DFT results

Q: What does r2SCAN give for As2In5P2Sb (C2, no. 5)?
A: The electron effective mass is 0.03 electron masses.

Q: What does r2SCAN give for BeHg3S4 (P-43m, no. 215) (-1.2% biaxial strain parallel to (001))?
A: The electron effective mass is 0.12 electron masses.

Q: What does HSE06 give for CsO2Cl (Cmcm) (+3% biaxial strain in the (100) plane, other dimensions held) (remark: doubtful)?
A: The electron effective mass is 0.94 electron masses.

Task: estimate the HSE06 result for CdSe2Zn (Pmc21, no. 26).
Answer: electron effective mass 0.12 electron masses

Task: estimate the r2SCAN result for CdMgSe2 (P3m1, no. 156).
Answer: electron effective mass 0.16 electron masses

Task: estimate the PBEsol result for BeHgZn2Se4 (R3m).
Answer: electron effective mass 0.06 electron masses

Q: What does r2SCAN give for Ge6S2SeTe3 (C2/m) (remark: doubtful: the gap is so narrow that the bands may be inverted)?
A: The electron effective mass is 0.04 electron masses.

Task: estimate the HSE06 result for Mg3Cd2HgSe6 (P3m1) (at 2 GPa).
Answer: electron effective mass 0.15 electron masses

Task: estimate the rVV10 result for C16H11ClO (P1) (remark: doubtful).
Answer: electron effective mass 6.22 electron masses

Task: estimate the LDA+U result for H4CuO2Cl2 (Pmna) (remark: doubtful).
Answer: electron effective mass 2.39 electron masses

Task: estimate the GLLB-SC result for AlCl6Cs2Tl (Fm-3m, no. 225) (-1.5% biaxial strain parallel to (111)) (remark: doubtful).
Answer: electron effective mass 0.48 electron masses

Task: estimate the PBEsol result for Ag3As2Na3 (R-3m, no. 166) (remark: doubtful: the gap is so narrow that the bands may be inverted).
Answer: electron effective mass 0.17 electron masses

Task: estimate the PBEsol result for Cd3SSnTe3 (Cm, no. 8).
Answer: electron effective mass 0.28 electron masses

Q: What does r2SCAN+rVV10 give for PtS6Zr2 (P-3m1, no. 164)?
A: The electron effective mass is 0.63 electron masses.

Task: estimate the rev-vdW-DF2 result for CaAt2 (P-3m1).
Answer: electron effective mass 0.19 electron masses

Q: What does PBEsol give for CdZn4Se5 (I-4m2) (on the lattice of PbZn4Se5)?
A: The electron effective mass is 0.07 electron masses.

Task: estimate the PBEsol result for AlGeO5Y (Pbam, no. 55) ([100]–[001] shear strain: +3.38%).
Answer: electron effective mass 0.45 electron masses

Task: estimate the LDA result for CH3Cl3Sn (Pnma, no. 62).
Answer: electron effective mass 0.70 electron masses

Q: What does LDA give for F3Ga2 (C2/m, no. 12)?
A: The electron effective mass is 0.66 electron masses.

Task: estimate the r2SCAN-L result for Bi4GeSe8Sn (R3m, no. 160).
Answer: electron effective mass 0.38 electron masses

Task: estimate the r2SCAN result for half-Heusler NiSbY (biaxially strained by +1.6% in the (001) plane, cell otherwise fixed) (remark: doubtful).
Answer: electron effective mass 0.79 electron masses

Task: estimate the PBEsol result for Cl6CsHgSc (P312, no. 149).
Answer: electron effective mass 0.92 electron masses

Task: estimate the PBEsol result for Na2SbScSe4 (P2/m, no. 10) (remark: doubtful).
Answer: electron effective mass 0.21 electron masses

Task: estimate the PBEsol result for Mn4NbO9Ta (P3c1, no. 158) (remark: doubtful).
Answer: electron effective mass 2.85 electron masses